{"formula": "sinoite (Si2N2O)", "case": "N–O defect pair (N_O–O_N), in its lowest form at each charge", "xc": "DD-r2SCAN", "remark": "not checked against measurements", "transition level above valence band (0/-2) [eV]": 6.07, "pressure coefficient of the transition level's height above the valence band (0/-2) [meV/GPa]": 8, "pressure coefficient of the transition level's depth below the conduction band (0/-2) [meV/GPa]": 55}
{"formula": "GaAl7N8", "sg": "Cm", "case": "Li incorporated on the Al sublattice (Li_Al), an ordered alloy, on the 2a site with 4 N neighbours at a mean 1.90 Å", "xc": "r2SCAN with HSE06 band edges + a polaron self-interaction correction", "remark": "a lower state may be missing; the host's gap may be too narrow", "transition level above valence band (-1/-2) [eV]": 2.11, "transition level below conduction band (-1/-2) [eV]": 3.12}